First-principles data

Ge(100)-(2×1) with one SH and one H per dimer, all SH on the same side of the dimer row, reaction S-H* + InMe3 → S-InMe2* + CH4 (first ligand exchange), cell cross-section 1.28 nm² parallel to the surface by ωB97M-V//r2SCAN+rVV10 (remark: r2SCAN+rVV10 missed its lab check on barriers) => activation barrier (from the adsorbed state) 0.85 eV, transition-state energy (relative to the separated reactants) 0.08 eV, reverse barrier (from the adsorbed products) 2.33 eV, overall barrier (largest rise from any state to a later one, desorption included) 0.85 eV
clean Ru(0001) surface, band of the C-H stretch of CH2 bonded to C and three Ru (the higher in wavenumber of 2 such; one mode per cell) at the reacting site after the step ZnEt* → Zn* + Et* (earlier: ZnEt2 dissociates at its bond to Et), cell covering 1.0 square nanometres by PBEsol (remark: not checked against measurements; the product may have lower forms) => infrared intensity (per cell, field normal to the surface) 0.2 km/mol
polar Pca2₁ HfO2 with cation-site Y and anion-site H fractions of 6.25% and 3.12% respectively, stress-free, one Hf30Y2O62H2 SQS, monodomain, 1 = long axis, 3 = polarization direction with fluorite as the nonpolar reference by r2SCAN+rVV10 (remark: not checked against measurements) => piezoelectric constant d33 -2.1 pm/V, piezoelectric constant d31 -2.2 pm/V, piezoelectric constant d32 -1.9 pm/V, piezoelectric constant d15 -2.1 pm/V, piezoelectric constant d24 6.2 pm/V, piezoelectric constant d33,f of a clamped film (along c) -3.43 pm/V
Si(100)-2×1 with the dangling bond of every dimer atom saturated by one Cl, etch step (*Si)2(*SiCl)CCl + Cl2(g) → (*Si)2CCl2 + *SiCl2 (Cl2 breaking the C-Si dimer bond; C in place of the reacting Si atom), computational cell spanning 1.18 nm² in the surface plane by r2SCAN+rVV10 => change in the cell's outward dipole (after the step, with any gaseous product gone, from the surface before the step) 0.02 e Å
amorphous In-Ga-Zn-O (In:Ga:Zn = 2:1:3), In atom (bonded to 6 O; 3.37 Å from the defect) at interstitial H (charge -1; as a hydroxyl; nearest metals Zn at 2.3 Å, Zn at 2.4 Å, Ga at 2.7 Å, Zn at 2.9 Å and Ga at 3.0 Å) by r²SCAN (remark: not checked against measurements; a learned potential made the glass; it may ionize in a larger cell; metals trap two of the electrons, and in HSE06 such forms are almost never as stable as charge +1; without the cell's charged background, about 0.2 eV higher per unit of positive charge; with the core hole its sign may differ) => initial-state In 1s binding-energy shift (relative to its element's mean in the defect-free film) -0.28 eV, initial-state In 1s binding-energy shift (relative to the same atom without the defect) -0.05 eV
wurtzite GaN in P63mc, B on Ga's site next to Fe on Ga's site, charge -1, spin 2, about C1 symmetry, nucleus: Ga with 4 N at 1.91 to 1.97 Å, 3.19 Å from the atom with the most spin by DD-PBE0 on HSE06 geometries (remark: the isotropic part lacks core polarization) => isotropic ⁶⁹Ga hyperfine coupling a 9.25 MHz, axial ⁶⁹Ga hyperfine coupling b (A∥ = a + 2b) 0.60 MHz
amorphous In-Zn oxide (In:Zn = 1:3), O atom (bonded to 3 In and 1 Zn; 3.13 Å from the defect) at interstitial H (charge -1; as H on metal; nearest metals Zn at 1.7 Å, Zn at 1.8 Å, Zn at 2.4 Å, Zn at 3.0 Å and Zn at 3.3 Å) by r²SCAN (remark: such values missed their lab check; a learned potential made the glass; it may ionize in a larger cell; usually not the lowest form at this charge) => quadrupole coupling C_Q of ¹⁷O 2.12 MHz, field-gradient asymmetry η 0.84
AlN, (Ca(Al)–Ca(Al)) defect complex, charge 0, spin 1, about C1 symmetry, nucleus: Al with 4 N at 1.85 to 1.90 Å, 3.45 Å from the atom with the most spin by r2SCAN on HSE06 geometries (remark: the isotropic part lacks core polarization) => isotropic ²⁷Al hyperfine coupling a -14.0 MHz, axial ²⁷Al hyperfine coupling b (A∥ = a + 2b) 0.27 MHz